Formula & System & Functional & Remark & Result \\
\hline
W (110), bare & reaction SiH3(NiPr2) → SiH3* + NiPr2* (SiH3(NiPr2) = (diisopropylamino)silane) at a full inhibitor layer of butanethiol (bound by BuSH → C4H9S* + ½ H2; 6.1 per nm²), less one molecule per cell,, 1.48 nm² cell & rev-vdW-DF2//r2SCAN+rVV10 & not checked against measurements; from a constrained structure, not a true saddle; the reference layer relaxed to a lower form & energy of the transition state with respect to the separated reactants 3.82 eV; reaction barrier from the adsorbed state 4.29 eV; shift of the transition-state energy by the inhibitor, inhibited less uninhibited surface, each at its best site 6.44 eV \\
Ru(0001), with a full layer of H in fcc hollows & reaction Hf(NMe2)4 → Hf(NMe2)3* + NMe2* (Hf(NMe2)4 = tetrakis(dimethylamido)hafnium), 1.01 nm² cell, gas at 10 Pa & transition-state theory on optB88-vdW//r2SCAN+rVV10 & r2SCAN+rVV10 missed its lab check on sticking probabilities; a structure isn't fully relaxed; another reaction may be faster; crowded by its periodic images; from a constrained structure, not a true saddle; the product can fall back, so it assumes a further step that takes 1 s; with estimated vibrations & log10 of the net turnover frequency in s⁻¹ at 150 °C, neglecting competing reactions -11.4; log10 of the net turnover frequency in s⁻¹ at 250 °C, neglecting competing reactions -12.5; log10 of the net turnover frequency in s⁻¹ at 350 °C, neglecting competing reactions -13.2; log10 of the net turnover frequency in s⁻¹ at 450 °C, neglecting competing reactions -13.7 \\
a-HfO$_{2}$ (6.7 OH/nm²) & reaction O-H* + Hf(NMe2)4 → O-Hf(NMe2)3* + HNMe2 (Hf(NMe2)4 = tetrakis(dimethylamido)hafnium) at a full inhibitor layer of isopropanol (bound by iPrOH + OH* → C3H7O* + H2O; 5.0 per nm²), 1.19 nm² cell, gas at 10 Pa & transition-state theory on r2SCAN+rVV10 & not checked against measurements; from a constrained structure, not a true saddle; one patch of a glass that a learned potential made; the final products' energy is unknown; with estimated vibrations & log10 of the net turnover frequency in s⁻¹ at 150 °C, neglecting competing reactions -47.3; log10 of the net turnover frequency in s⁻¹ at 250 °C, neglecting competing reactions -39.3; log10 of the net turnover frequency in s⁻¹ at 350 °C, neglecting competing reactions -33.9 \\
hydrogen-terminated silicon (110) surface with one H atom on each topmost Si & reaction Si-H* + Ge2H6 → Si-GeH2(GeH3)* + H2, 1.25 nm² cell & r2SCAN+rVV10 & - & H-H separation at the saddle point (bond formed in the reaction) 1.08 angstrom; Ge–Si separation at the saddle point for the bond that forms 2.86 angstrom; d$_{TS}$(Si–H) of the bond cleaved in the reaction 1.70 angstrom; d$_{TS}$(Ge–H) of the bond cleaved in the reaction 1.88 angstrom; lower bound on the imaginary frequency along the reaction coordinate at the transition state 1379 cm-1 \\
pristine (100) surface of TiN & reaction Ru(acac)2(CO)2 → C12H13O6Ru* + H* (by C-H scission, with the H going to the surface's N; Ru(acac)2(CO)2 = bis(acetylacetonato)dicarbonylruthenium) at a full inhibitor layer of butanethiol (bound by BuSH → C4H9S* + ½ H2; 5.6 per nm²), 1.78 nm² cell & r2SCAN+rVV10 & not checked against measurements; from a constrained structure, not a true saddle; the inhibitors move aside, over an unknown barrier; the reference layer relaxed to a lower form & energy of the transition state with respect to the separated reactants 5.06 eV; reaction barrier from the adsorbed state 5.53 eV; shift of the transition-state energy by the inhibitor, inhibited less uninhibited surface, each at its best site 7.30 eV \\
Mo (110), bare & reaction [C4H9S]* + MoO2Cl2 → Cl* + [C4H9S]MoO2Cl* at a full inhibitor layer of butanethiol (bound by BuSH → C4H9S* + ½ H2; 5.9 per nm²), less one molecule per cell,, 1.54 nm² cell, gas at 10 Pa & transition-state theory on r2SCAN+rVV10 & not checked against measurements; from a constrained structure, not a true saddle; the adsorbed precursor is ionized, so this holds only at about one per cell; the top may be a constrained point on the way into the layer; the top of the way in, as none of the reaction's own was located; with estimated vibrations & log10 of the prefactor of the reaction from the adsorbed state in s⁻¹ at 400 °C 12.2; log10 of the surface reaction rate constant relative to the adsorbed state, k in s⁻¹, T = 400 °C 5.4 \\
wurtzite CoO(0001) with 5.7 bridging OH per nm² (a model of native cobalt oxide) & reaction O-H* + MoO2Cl2 → O-MoO2Cl* + HCl at a full inhibitor layer of 3-hexyne (bound by hexyne + H* → C6H11*; 2.8 per nm²), less one molecule per cell,, 1.40 nm² cell & r2SCAN+rVV10 & - & Bader charge of the reacting O atom at the transition state -1.12 e; Bader charge of the reacting H atom at the transition state 0.51 e; Bader charge of the reacting Mo atom at the transition state 2.63 e; Bader charge of the reacting Cl atom at the transition state -0.61 e \\
OH-terminated a-MoO$_{3}$ (4.1 OH/nm²) as a model for molybdenum native oxide & tetrakis(dimethylamido)hafnium adsorbed on a full inhibitor layer of butylphosphonic acid (bound by BuPO3H2 + OH* → PC4H10O3* + H2O; 3.4 per nm²), 1.46 nm² cell & optB88-vdW//r2SCAN+rVV10 & not checked against measurements; includes a rearrangement of the surface; its electronic state is in doubt; one patch of a glass that a learned potential made & adsorption energy of the intact molecule, negative when bound -1.52 eV \\
a-SiO$_{2}$ (4.1 OH/nm²) bearing O-Mo(PhEt)(PhEt·H)* formed by O-H* + Mo(PhEt)2 → O-Mo(PhEt)(PhEt·H)* & reaction Mo(PhEt)(PhEt·H)* + H2 → MoH(PhEt)(PhEt·H)* + H* (with that H on an atom that held the fragment, and then MoC16H22 leaves to the gas), 1.45 nm² cell, gas at 10 Pa & transition-state theory on ωB97M-V//r2SCAN+rVV10 & not checked against measurements; a lower path may exist; an approximate top, which may be no true saddle; an upper limit; one patch of a glass that a learned potential made; the precursor's own reaction is doubtful; the saddle covers only part of the step; the slab has a lower form & log10 of the net turnover frequency in s⁻¹ at 150 °C, neglecting competing reactions -8.5; log10 of the net turnover frequency in s⁻¹ at 250 °C, neglecting competing reactions -6.2; log10 of the net turnover frequency in s⁻¹ at 350 °C, neglecting competing reactions -4.7; log10 of the net turnover frequency in s⁻¹ at 450 °C, neglecting competing reactions -3.6 \\
β-Si3N4(0001) with 6.0 OH and 6.0 NH per nm², carrying the product of O-H* + MoCp2H2 → O-MoH(C5H5)2* + H2 & H2 adsorbed, 1.50 nm² cell & HSE06-D3(BJ)//r2SCAN+rVV10 & not checked against measurements; the slab has a lower form & adsorption energy of the intact molecule, negative when bound -0.09 eV \\
Cu (110), bare & reaction Ru(EtCp)2 → C14H17Ru* + H* (by C-H scission; Ru(EtCp)2 = bis(ethylcyclopentadienyl)ruthenium), 1.08 nm² cell, gas at 10 Pa & transition-state theory on r2SCAN+rVV10 & this method missed its lab check on sticking probabilities & log10 of the backward rate constant (s⁻¹) at 250 °C 2.5; log10 of the reactive uptake coefficient at 250 °C -0.1 \\
Ir (111), bare & reaction SiC5H14N* → SiC4H12N* + CH* + H* at a full inhibitor layer of (dimethylamino)trimethylsilane (bound by SiMe3(NMe2) → SiC5H14N* + ½ H2; 1.9 per nm²), 1.59 nm² cell & transition-state theory on optB88-vdW//r2SCAN+rVV10 & r2SCAN+rVV10 missed its lab check on layers' densities and losses; other bonds change too; the products may lie far above their lowest places; with estimated vibrations & log10 of the backward rate constant (s⁻¹) at 250 °C -0.7 \\
amorphous TiO2 with 4.1 OH per nm², carrying the product of O-H* + MoO2(acac)2 → O-MoO2(acac)* + Hacac & H2 adsorbed, 1.46 nm² cell, gas at 10 Pa & transition-state theory on rev-vdW-DF2//r2SCAN+rVV10 & not checked against measurements; one patch of a glass that a learned potential made; the precursor's own reaction is doubtful & base-10 logarithm of the equilibrium fractional coverage of the intact adsorbate at 250 °C, without reactions -8.4 \\
bare TaN(100) (cubic, distorted) & reaction Ru(acac)3 → C15H20O6Ru* + H* (by C-H scission, on the surface's metal atoms; Ru(acac)3 = tris(acetylacetonato)ruthenium), 1.54 nm² cell & RPBE//r2SCAN+rVV10 & not checked against measurements; a structure isn't fully relaxed; its electronic state is in doubt; the ideal slab's distortion is peculiar to this cell & adsorbed-product state energy with respect to the isolated reactants -1.03 eV \\
hydroxylated monoclinic ZrO2(-111), with 4.5 bridging OH per nm², carrying the product of O-H* + Ru(dmpd)2 → O-Ru(dmpd)* + Hdmpd & H2 adsorbed, 1.33 nm² cell, gas at 10 Pa & transition-state theory on HSE06-D3(BJ)//r2SCAN+rVV10 & not checked against measurements; includes a rearrangement of the surface; the precursor's own reaction is doubtful & base-10 logarithm of the equilibrium fractional coverage of the intact adsorbate at 250 °C, without reactions -6.5 \\
bare β-Mo2N(001) & reaction MoCl5 → MoCl4* + Cl*, 1.44 nm² cell, gas at 10 Pa & transition-state theory on r2SCAN+rVV10 & this method missed its lab check on sticking probabilities; its electronic state is in doubt; r2SCAN+rVV10's magnetism here may be an artefact; the slab has a lower form & log10 of the backward rate constant (s⁻¹) at 250 °C 4.6 \\
amorphous Ta$_{2}$O$_{5}$ with 4.7 OH nm⁻² after the reaction O-H* + MoOF$_{4}$ → O-MoOF$_{3}$* + HF & reaction MoOF3* + H2 → MoHF3(OH)*, 1.27 nm² cell & r2SCAN+rVV10 & one patch of a glass that a learned potential made; the precursor's own reaction is doubtful; the slab has a lower form & Bader charge of the reacting Mo atom at the transition state 2.86 e; Bader charge of the reacting O atom at the transition state -0.85 e \\
hydroxylated rutile SnO$_{2}$ (110) slab with 4.7 terminal OH/nm² and 4.7 bridging OH/nm² & reaction O-H* + HfCl4 → O-HfCl3* + HCl at a full inhibitor layer of (dimethylamino)trimethylsilane (bound by SiMe3(NMe2) + H* → SiC3H9* + C2H7N; 2.3 per nm²), less one molecule per cell,, 1.29 nm² cell, gas at 10 Pa & transition-state theory on r2SCAN+rVV10 & not checked against measurements; an unconfirmed saddle; sensitive to the slab's thickness; with estimated vibrations & log10 of the net turnover frequency in s⁻¹ at 150 °C, neglecting competing reactions 3.1; log10 of the net turnover frequency in s⁻¹ at 250 °C, neglecting competing reactions 4.1; log10 of the net turnover frequency in s⁻¹ at 350 °C, neglecting competing reactions 4.1 \\
amorphous Al$_{2}$O$_{3}$ carrying chemisorbed O-Ru(EtCp)* (from Ru(EtCp)(NC4H4) + O-H*, pyrrole eliminated), 7.2 OH per nm² & reaction Ru(EtCp)* + H2 → RuH* + EtCpH, 1.11 nm² cell, gas at 10 Pa & transition-state theory on HSE06-D3(BJ)//r2SCAN+rVV10 & not checked against measurements; from a constrained structure, not a true saddle; one patch of a glass that a learned potential made; the precursor's own reaction is doubtful; the reference surface relaxed to a lower form; the slab has a lower form; with estimated vibrations & log10 of the net turnover frequency in s⁻¹ at 150 °C, neglecting competing reactions -37.2; log10 of the net turnover frequency in s⁻¹ at 250 °C, neglecting competing reactions -28.6; log10 of the net turnover frequency in s⁻¹ at 350 °C, neglecting competing reactions -22.8; log10 of the net turnover frequency in s⁻¹ at 450 °C, neglecting competing reactions -18.7 \\
H/Ge(100)-(2×1) at one H per dimer atom & reaction Mo(CO)6 → Mo(CO)5* + CO, 1.28 nm² cell & ωB97M-V//r2SCAN+rVV10 & not checked against measurements & adsorbed-product state energy with respect to the isolated reactants 0.19 eV; overall reaction energy, separated reactants to separated products 0.26 eV; E$_{des}$ of the gaseous product 0.07 eV \\
amorphous WO3 with 4.1 OH per nm² (a model of tungsten's native oxide) & MoO2Cl2 adsorbed on a full inhibitor layer of butylphosphonic acid (bound by BuPO3H2 + OH* → PC4H10O3* + H2O; 1.4 per nm²), 1.46 nm² cell, gas at 10 Pa & transition-state theory on rev-vdW-DF2//r2SCAN+rVV10 & not checked against measurements; one patch of a glass that a learned potential made; with estimated vibrations & base-10 logarithm of the equilibrium fractional coverage of the intact adsorbate at 400 °C, without reactions -10.4 \\